Simulation summary

compound  case  method  remark  result
single tungsten adatom on tungsten (110) with germanium on a quarter of the top-layer lattice sites  -  transition-state theory on PBEsol with r²SCAN+rVV10's prefactor  not checked against measurements; the added element's arrangement is assumed; the prefactor is assumed, and may be tenfold off  surface exchange rate per path for the adatom at 25 °C 4.2e+08 s⁻¹; surface exchange rate per path for the adatom at 100 °C 2.4e+09 s⁻¹; surface exchange rate per path for the adatom at 250 °C 1.7e+10 s⁻¹; surface exchange rate per path for the adatom at 400 °C 5.1e+10 s⁻¹
production of NO⁻ plus Ir(CO) by dissociative attachment of a free electron to vapor-phase Ir(CO)(NO)  -  r²SCAN-D4//ωB97X-D3(BJ)  not checked against measurements  minimum energy thermochemically required for the reaction at 0 K 2.73 eV
amorphous InGaZnO4 with a low mass density of 4.75 g cm⁻³  O atom (bonded to 2 Ga and 1 Zn; 2.89 Å from the defect) at an O vacancy holding one H (charge +1; as H on metal; the missing O was bonded to 2 In and 1 Ga; nearest metals Ga at 1.7 Å, In at 2.1 Å, Zn at 3.3 Å, In at 3.4 Å and In at 3.6 Å)  r2SCAN meta-GGA  such values missed their lab check; a learned potential made the glass; includes a lasting rearrangement of the glass  NQCC C_Q for ¹⁷O 4.32 MHz; asymmetry parameter of the nuclear quadrupole interaction 0.54
F-exchanged Si(100)-(2×1):H (one H per dimer atom) with 6.8 H per nm² converted to F  1.18 nm² cell  RPBE//r²SCAN+rVV10  r2SCAN+rVV10 missed its lab check on level shifts  vacuum-level shift ΔE_vac from the unmodified surface, with the slab-interior potential as reference 1.51 eV